Simulation summary

Compound & Symmetry & Method & Remark & Result \\
\hline
La2Au4SnBi & P-3m1 & DFT-r2SCAN & metallic, and in good metals electrons carry most of the heat & bulk over shear modulus 3.68; longitudinal sound speed 3.08 km/s; transverse sound speed 1.37 km/s; mean sound speed 1.55 km/s; Debye temperature 158 K; minimum lattice thermal conductivity 0.38 W/(m K) \\
trigonal Cs$_3$Mg$_2$PuCl$_9$ & P$\bar{3}$m1, #164 & r2SCAN+rVV10 & - & volume 28.3 Å³ per atom \\
monoclinic Cr$_2$Mn$_4$Zn$_3$N$_3$ & C2/c, #15 & DFT-r2SCAN & - & magnetic moment 0.00 μB per atom \\
orthorhombic La$_6$Ge$_2$Si & Immm, #71 & DFT-r2SCAN & - & mean Bader charge (La) 0.85 e; mean Bader charge (Ge) -1.52 e; mean Bader charge (Si) -2.08 e \\
S₇Sr₃U & Imm2 & r2SCAN+rVV10 & - & electron density of states mass 5.8 m_e; effective density of conduction states at 300 K 3.5e+20 per cm³; distance to the next conduction band of its spin 0.10 eV; distance to the conduction bottom of the other spin 0.06 eV; hole mass 3.2 m_e; hole density of states mass 3.9 m_e \\
MgAg6Zn3 & P21/m & DFT-r2SCAN & - & nearest neighbours (Ag–Zn) 2.67 Å; nearest neighbours (Ag–Ag) 2.82 Å; nearest neighbours (Mg–Ag) 2.84 Å \\
triclinic Co$_2$Sn$_{13}$ & P$\bar{1}$, #2 & DFT-r2SCAN & - & electrons per atom (filled shells, Co 3d) 8.1; band centre from the Fermi level (filled shells, Co 3d) -1.79 eV; electrons per atom (filled shells, Sn 5s) 1.5; band centre from the Fermi level (filled shells, Sn 5s) -7.12 eV; electrons per atom (filled shells, Sn 5p) 2.5; band centre from the Fermi level (filled shells, Sn 5p) -3.20 eV \\
rhombohedral Sc$_3$MoRu$_4$ & R$\bar{3}$m, #166 & DFT-r2SCAN & - & states at the Fermi level per eV per atom of its element (Sc 3d) 0.15; states at the Fermi level per eV per atom of its element (Mo 4d) 0.54; states at the Fermi level per eV per atom of its element (Ru 4d) 0.23 \\
Zr2Ti3Bi2 & C2/m & DFT-r2SCAN & - & magnetic moment 0.00 μB per atom \\
monoclinic RbCrP$_2$Se$_5$S$_2$ & C2, #5 & r2SCAN+rVV10 & - & distance to the next valence band of its spin 0.11 eV \\
tetragonal ZrTi$_2$AgC & P4/mmm, #123 & DFT-r2SCAN & - & quadrupole coupling size (Ti) 75.3 MHz; highest NQR line (Ti) 16.1 MHz; field gradient Vzz (Ag) 0.63 ×10²¹ V/m²; field gradient's asymmetry (Ag) 0.00; field gradient Vzz (C) 0.17 ×10²¹ V/m²; field gradient's asymmetry (C) 0.00 \\
orthorhombic TaNb$_5$ & Cmmm, #65 & DFT-r2SCAN & - & mean Bader charge (Ta) -0.21 e; mean Bader charge (Nb) 0.04 e \\